Simulation summary

| formula | symmetry | system | functional | γ$_{surf}$ [J/m^2] |
|---|---|---|---|---|
| Sr2YAlO5 | Imma | (121) surface | r2SCAN | 1.05 |
| barium copper oxide (Ba$_2$CuO$_3$) | Immm, No. 71 | (001) facet | r²SCAN+rVV10 | 0.61 |